With EAM (force field), we obtain for Fe2Co (space group Cmmm, no. 65) a lowest q = 0 optical phonon frequency ν_opt (minus sign if imaginary) of 81.80 cm-1. With TPSS, we obtain for Sr3SeTe2 (space group Immm, no. 71) (remark: doubtful: it includes the strain energy of another functional's geometry) an enthalpy of formation of -1.95 eV per atom. With PET-OMAD-S (machine-learned potential), we obtain for InF3 (space group R-3c, no. 167) a bulk modulus B of 18 GPa. With SevenNet-l3i5 (machine-learned potential), we obtain for LiBiTi2O6 (space group Pmm2, no. 25) a mean atomic volume of 13.7 A^3/atom. Calculations on CaCdGa3 (space group I-4m2, no. 119) with PET-MAD-S 1.6 (machine-learned potential) yield a shear modulus (VRH average) of 28.55 GPa, a Hill-averaged Young's modulus of 73.02 GPa, an elastic stiffness coefficient c11 of 90.67 GPa, an elastic stiffness coefficient c12 of 33.03 GPa, an elastic stiffness coefficient c13 of 34.20 GPa and an elastic stiffness coefficient c33 of 113.8 GPa. With DFT-PBEsol, we obtain for BeCdSSe (space group Pmc21, no. 26) an isotropic aggregate VS of 2.451 km/s and a ΘD (elastic) of 299.4 K. Calculations on CsHf2N3 (space group P-3m1, no. 164) with DFT (LDA) (remark: doubtful: it includes the strain energy of another functional's geometry) yield an enthalpy of formation of -1.90 eV per atom. Calculations on TiPdPtAu (space group I-4m2, no. 119) with DFT-PBEsol yield an electron-phonon resistivity at 300 K of 9.9 micro-ohm cm.